First-principles data

Calculations on one impact of a neutral 35 eV Ar atom on bare (100)-oriented TiN surface (θi = 0°, aim point 0.1 Å off the centre of the largest gap between the top atoms, impact parameters 1.40 Å and 1.58 Å to two N atoms at the top, T = 0 K, at the instant of maximum force on the projectile) with r2SCAN molecular dynamics (remark: one trajectory, not a mean) yield a force on the projectile of 26.2 eV/Å, a distance from the projectile to the nearest Ti atom of 1.76 Å, a depth of the projectile (below the host's highest atom, negative above it) of -0.73 Å and a kinetic energy of the projectile of 14.38 eV.
Calculations on one impact of a neutral 5 eV F atom on free monolayer of h-BN (incident along the normal, aimed at a point 0.1 Å from the highest B atom, on a line that passes 0.10 Å from B at the top and 1.38 Å from N at the top, slab at 0 K, at the moment of the greatest force on the projectile) with r2SCAN molecular dynamics (remark: one trajectory, not a mean) yield a force on the projectile of 31.0 eV/Å, a distance from the projectile to the nearest B atom of 1.07 Å, a depth of the projectile (below the host's highest atom, negative above it) of -1.26 Å and a kinetic energy of the projectile of 0.85 eV.
With r2SCAN molecular dynamics, we obtain for one impact of a neutral 50 eV Ar atom on pristine Ge(100) in the p(2×2) asymmetric-dimer structure (incident along the surface normal, on a trajectory passing 0.78 Å from the Ge atom 3.0 Å below the top and 1.28 Å from the Ge atom 4.4 Å below the top, substrate at 0 K, at the moment of maximum force on the projectile) (remark: one trajectory, not a mean) a force on the projectile of 70.9 eV/Å, a distance from the projectile to the nearest Ge atom of 1.44 Å, a depth of the projectile (below the host's highest atom, negative above it) of 1.98 Å and a kinetic energy of the projectile of 20.41 eV.
Calculations on one impact of a neutral 25 eV Ne atom on initially bare Si(100), with buckled dimers (p(2×2)), after adding 13.5 F per nm² (incident along the normal, aimed at a point 0.1 Å from the highest Si atom, on a line that passes 1.30 Å from F 0.8 Å above the top and 1.50 Å from F 0.6 Å above the top, slab at 0 K, at the moment of the greatest force on the projectile) with r2SCAN molecular dynamics (remark: one trajectory, not a mean) yield a force on the projectile of 48.5 eV/Å, a distance from the projectile to the nearest Si atom of 1.20 Å, a depth of the projectile (below the host's highest atom, negative above it) of -1.09 Å and a kinetic energy of the projectile of 2.91 eV.